r2SCAN meta-GGA run on amorphous gallium zinc oxide with an atomic Ga:Zn ratio of 2:1, O atom (bonded to 2 Ga and 2 Zn; to 2 Ga and 1 Zn without the defect; 2.92 Å from the defect) at interstitial H (charge +1; as a hydroxyl; nearest metals Ga at 2.3 Å, Zn at 2.6 Å, Zn at 2.6 Å, Ga at 3.0 Å and Zn at 3.3 Å) (remark: such values missed their lab check; a learned potential made the glass; the sign means little, as η is near 1) finished: ¹⁷O quadrupole coupling constant (C_Q) = -2.88 MHz, ηQ = 0.90
r2SCAN with semicore states run on amorphous In-Ga-Zn-O (In:Ga:Zn = 2:1:2), O atom (bonded to 3 In and 1 Zn at 2.02 to 2.18 Å), pristine structure from quench run 7 (remark: such values missed their lab check; a learned potential made the glass) finished: ¹⁷O quadrupole coupling constant (C_Q) = 1.76 MHz
HSE06 on r2SCAN geometries run on amorphous InGaZnO4 (cooled at 270 K/ps), O atom (bonded to 2 Ga; 3.70 Å from the defect) at an O vacancy with one H 2.7 Å away (charge -1; as H on metal; the missing O was bonded to 1 In, 1 Ga and 1 Zn; the metals nearest to the vacant site are In at 1.3 Å, Ga at 1.6 Å, Zn at 2.7 Å, In at 3.1 Å and Ga at 3.4 Å) (remark: such values missed their lab check; a learned potential made the glass; metals trap two of the electrons, and in HSE06 such forms are almost never as stable as charge +1) finished: ¹⁷O quadrupole coupling constant (C_Q) = -5.57 MHz
r2SCAN meta-GGA run on amorphous In-Ga-Zn oxide (In:Ga:Zn = 5:1:3), O atom (bonded to 1 In and 2 Zn; 3.34 Å from the defect) at an O vacancy with one H 3.8 Å away (charge -1; as H on metal; the missing O was bonded to 1 Ga and 2 Zn; the metals nearest to the vacant site are In at 1.6 Å, In at 1.8 Å, Zn at 1.9 Å, Zn at 3.5 Å and In at 3.6 Å) (remark: such values missed their lab check; a learned potential made the glass; it may ionize in a larger cell; metals trap two of the electrons, and in HSE06 such forms are almost never as stable as charge +1) finished: ¹⁷O quadrupole coupling constant (C_Q) = 2.68 MHz, ηQ = 0.59
r2SCAN meta-GGA run on amorphous indium gallium oxide with an atomic In:Ga ratio of 1:5, O atom (bonded to 1 In and 2 Ga; 3.97 Å from the defect) at an O vacancy holding one H (charge -1; as H on metal; the missing O was bonded to 3 Ga; nearest metals Ga at 1.6 Å, Ga at 1.8 Å, Ga at 2.5 Å, Ga at 3.4 Å and Ga at 3.6 Å) (remark: such values missed their lab check; a learned potential made the glass; metals trap two of the electrons, and in HSE06 such forms are almost never as stable as charge +1) finished: ¹⁷O quadrupole coupling constant (C_Q) = 5.96 MHz, ηQ = 0.35
r2SCAN with semicore states run on amorphous In-Ga-Zn oxide (In:Ga:Zn = 5:1:6), O atom (bonded to 2 In and 1 Ga at 1.84 to 2.21 Å), defect-free, quenched sample 7 (remark: such values missed their lab check; a learned potential made the glass) finished: ¹⁷O quadrupole coupling constant (C_Q) = -5.54 MHz
LAK on r2SCAN geometries run on amorphous In-Zn oxide (In:Zn = 2:1), O atom (neighbours Zn at 1.86 Å (which has 4 O), Zn at 1.90 Å (4 O), In at 2.09 Å (6 O); 2.34 Å from the defect) at interstitial H (charge -1; as H on metal; nearest metals In at 1.9 Å, In at 2.0 Å, Zn at 2.5 Å, Zn at 2.8 Å and In at 3.0 Å) (remark: such values missed their lab check; a learned potential made the glass; usually not the lowest form at this charge) finished: ¹⁷O quadrupole coupling constant (C_Q) = 5.09 MHz, ηQ = 0.48
LAK on r2SCAN geometries run on amorphous Ga-Zn oxide (Ga:Zn = 1:1), O atom (bonded to 2 Ga and 1 Zn; 3.72 Å from the defect) at interstitial H (charge +1; as a hydroxyl; nearest metals Ga at 2.4 Å, Zn at 2.6 Å, Ga at 3.2 Å, Zn at 3.4 Å and Zn at 3.6 Å) (remark: such values missed their lab check; a learned potential made the glass; includes a lasting rearrangement of the glass) finished: ¹⁷O quadrupole coupling constant (C_Q) = 5.09 MHz
LAK on r2SCAN geometries run on amorphous indium gallium oxide with an atomic In:Ga ratio of 1:2, O atom (bonded to 2 In and 1 Ga; 3.61 Å from the defect) at interstitial H (charge -1; as H on metal; nearest metals Ga at 1.6 Å, Ga at 1.8 Å, Ga at 2.9 Å, Ga at 3.1 Å and In at 3.2 Å) (remark: such values missed their lab check; a learned potential made the glass; usually not the lowest form at this charge; includes a lasting rearrangement of the glass) finished: ¹⁷O quadrupole coupling constant (C_Q) = 4.71 MHz
HSE06 on r2SCAN geometries run on amorphous In-Ga-Zn-O (In:Ga:Zn = 1:3:6), O atom (bonded to 1 In, 2 Ga and 1 Zn; 3.97 Å from the defect) at interstitial H (charge +1; as a hydroxyl; nearest metals Zn at 2.3 Å, Zn at 2.4 Å, Zn at 2.8 Å, Zn at 2.9 Å and In at 2.9 Å) (remark: such values missed their lab check; a learned potential made the glass; the sign means little, as η is near 1) finished: ¹⁷O quadrupole coupling constant (C_Q) = 4.29 MHz
r2SCAN with semicore states run on amorphous indium gallium oxide with an atomic In:Ga ratio of 3:1, O atom (bonded to 4 In at 2.07 to 2.35 Å), pristine structure from quench run 7 (remark: such values missed their lab check; a learned potential made the glass) finished: ¹⁷O quadrupole coupling constant (C_Q) = 1.95 MHz
r2SCAN meta-GGA run on Ga2O3 with an amorphous structure, O atom (bonded to 3 Ga; 3.62 Å from the defect) at an O vacancy holding one H (charge +1; as H on metal; the missing O was bonded to 3 Ga; nearest metals Ga at 1.9 Å, Ga at 2.1 Å, Ga at 2.1 Å, Ga at 3.0 Å and Ga at 3.2 Å) (remark: such values missed their lab check; a learned potential made the glass) finished: ¹⁷O quadrupole coupling constant (C_Q) = 5.09 MHz, ηQ = 0.21